Computed values

(001)-oriented BiSeCl surface (space group Pnma), 11.7 Å thick | HSE06@PBE | calculated minimum direct band gap: 2.413 eV
NbC (space group F-43m), (110) surface, 6.8 Å film | LDA | surface formation energy: 2.4 J m-2; vs experimental value: NbC (Fm-3m): mean surface energy = 2.35 J/m²
ordered Mg$_{0.5}$Cd$_{0.5}$S$_{0.25}$Te$_{0.75}$ (space group Pmm2), substitutional In impurity at the Cd site (In$_\text{Cd}$) (next to 4 Te), 1 in every 8 substituted | r2SCAN (remark: doubtful) | substitutional energy: 1.1 eV
(100)-oriented FeCoAs$_2$ surface (space group Pmn2$_1$), 8.5 Å thick | PBEsol (remark: doubtful) | work function Φ: 4.8 eV
In$_2$GaSe$_2$S (space group Cm) | MACE-MPA-0+D3(BJ) (machine-learned potential) | volume: 28 Å3/atom
ordered W$_{0.5}$Mo$_{0.5}$Se$_2$ (space group C2/m), 2D sheet, 1-layer | CHGNet 0.3.0+D3(BJ) (machine-learned potential) | cleavage energy E$_{cl}$: 0.5 J m-2
GaAl$_2$PAs$_2$ (space group Pm), neutral P self-interstitial (P$_\text{i}$), 24 atoms per supercell, pure elements as reference | PBE+D3(BJ) (remark: doubtful: it includes the strain energy of another functional's geometry) | formation energy: 2.8 eV
MgCu2-type ZrZn$_2$ | PBEsol (remark: doubtful) | electronic DOS in a window of about ±0.4 eV centered on the Fermi energy: 0.945 states/eV per atom